Computed values

melt-quenched amorphous InGaZnO4 (quench rate 3 K/ps), O atom (bonded to 2 In and 2 Ga; 3.84 Å from the defect) at interstitial H (charge -1; as a hydroxyl; nearest metals Ga at 2.4 Å, Ga at 2.5 Å, Zn at 2.5 Å, Ga at 2.6 Å and In at 2.7 Å)
functional: HSE06 on r2SCAN geometries
remark: such values missed their lab check; a learned potential made the glass; metals trap two of the electrons, and in HSE06 such forms are almost never as stable as charge +1; includes a lasting rearrangement of the glass
¹⁷O quadrupole coupling constant (C_Q): -3.41 MHz